{"formula": "PbZrN2", "sg": "R-3m, #166", "xc": "HISS", "remark": "without LO-TO splitting", "highest zone-center phonon frequency [cm-1]": 593}
{"formula": "CdHfSiO5", "sg": "C2/c, #15", "xc": "SCAN0", "computed smallest direct gap [eV]": 5.689}
{"formula": "Ag2CdGeSeTe3", "sg": "Aem2, #39", "case": "ordered Cm structure with 42% unlike-atom pairs", "xc": "DFT (LDA)", "remark": "doubtful: it includes the strain energy of another functional's geometry", "energy relative to the Cm order with 50% unlike pairs [meV/atom]": 1.280}
{"formula": "HfNbO4", "sg": "P-42_1m, #113", "xc": "PBEsol+SOC", "computed band gap [eV]": 0.00}
{"formula": "Sc3AlIn2F14", "sg": "Imm2, #44", "xc": "DFT-HSE06", "computed smallest direct gap [eV]": 4.757, "median energy of the optical transitions [eV]": 10.11}
{"formula": "SrMg2Sb2O8", "sg": "R-3, #148", "xc": "mBEEF", "mean electron effective mass [m_e]": 0.42}
{"formula": "Na2CeN2", "sg": "P-3m1, #164", "xc": "DFT-r2SCAN", "volume [Å³/atom]": 15.1}
{"formula": "IrCuZn6", "sg": "Pmm2, #25", "xc": "HISS", "computed band gap [eV]": 0.00}
{"formula": "CoRuNi2Cu8", "sg": "I4/mmm, #139", "xc": "DFT-r2SCAN", "net magnetic moment [μB/atom]": 0.27}
{"formula": "BaYO6I", "sg": "P312, #149", "xc": "PBEsol+U", "hole mass (harmonic mean over directions) [m_e]": 1.473}
{"formula": "C10H8Cl2AgI2N2", "sg": "P-1, #2", "case": "(001) biaxial strain, ε = -1.2%", "xc": "v2-sregTM", "density of states within about 0.4 eV of the Fermi level [states/eV per atom]": 0.110}
{"formula": "Zr5Bi4", "sg": "P63/mcm", "xc": "PET-MAD-S 1.6 (machine-learned potential)", "shear modulus (Hill average) [GPa]": 39.59, "Young's modulus (Hill average) [GPa]": 104.1, "elastic constant C11 [GPa]": 153.2, "elastic constant C12 [GPa]": 71.76, "elastic constant C13 [GPa]": 57.77, "elastic constant C33 [GPa]": 160.4}